crystal & space group & method & N(E) within ~0.4 eV of E_F [states/eV per atom] \\
\hline
Ta6W6S12SbTe11 & P31m & MS1 & 0.488 \\